DFT results

1. rhombohedral gallium aluminum arsenide Ga5Al3As8 [R3m]: PBEsol volume 22.8 Å³ per atom
2. rhombohedral cadmium mercury sulfide CdHgS2 [R3m], under biaxial strain of +0.75% in the (10-10) plane: ωB97X calculated smallest direct gap 5.421 eV
3. rhombohedral intermetallic Pt2Pb5 [R-3m]: BEEF-vdW calculated band gap 0.00 eV
4. CoCu3Sn4 [P-3m1]: MACE-MPA-0 (machine-learned potential) lowest optical phonon at the zone centre (negative if imaginary) 59.24 cm⁻¹